DFT results

With DFT (LDA), we obtain for the monoclinic AlGa (100) surface (C2/m) (film thickness 4.7 Å) (remark: doubtful: it includes the strain energy of another functional's geometry) a surface energy γ of 0.79 J/m².
Calculations on the orthorhombic CuSe₂ (001) surface (Pnnm) (film thickness 9.5 Å) with DFT-PBEsol (remark: doubtful: it includes the strain energy of another functional's geometry) yield a surface energy γ of 0.48 J/m².